{"formula": "tetragonal Mn4Pd4Pt5", "sg": "I4/m", "xc": "r2SCAN", "electrons per atom (filled shells, Mn 3d)": 5.4, "band centre from the Fermi level (filled shells, Mn 3d) [eV]": -3.09, "electrons per atom (filled shells, Pd 4d)": 9.4, "band centre from the Fermi level (filled shells, Pd 4d) [eV]": -2.82, "electrons per atom (filled shells, Pt 5d)": 9.1, "band centre from the Fermi level (filled shells, Pt 5d) [eV]": -3.26}
{"formula": "rhombohedral Sc2NiCu3", "sg": "R-3m", "xc": "r2SCAN", "electrons per atom (filled shells, Sc 3d)": 1.9, "band centre from the Fermi level (filled shells, Sc 3d) [eV]": -2.17, "electrons per atom (filled shells, Ni 3d)": 8.9, "band centre from the Fermi level (filled shells, Ni 3d) [eV]": -2.05, "electrons per atom (filled shells, Cu 3d)": 9.7, "band centre from the Fermi level (filled shells, Cu 3d) [eV]": -3.48}
{"formula": "YRhIr2B", "sg": "P4/mmm", "xc": "r2SCAN", "electrons per atom (filled shells, B 2p)": 2.6, "band centre from the Fermi level (filled shells, B 2p) [eV]": -5.14}
{"formula": "LiLa4AuO8", "sg": "Cmmm", "xc": "r2SCAN", "electrons per atom (filled shells, O 2p)": 4.8, "band centre from the valence band top (filled shells, O 2p) [eV]": -1.58}